{"formula": "ordered Hf₀.₂₅Zr₀.₇₅O₂", "sg": "P1", "case": "Oᵢ center, under the most favorable growth conditions for the defect", "xc": "r²SCAN with HSE06 band edges", "defect formation energy at mid-gap [eV]": 1.47}
{"formula": "La1 Te3 Y1", "sg": "Cmcm", "case": "I_{Te} center, growth environment most conducive to this defect, lattice site 4c (0, 0.91, 0.25)", "xc": "r²SCAN+rVV10 with HSE06 band edges", "defect formation energy at mid-gap [eV]": -0.24}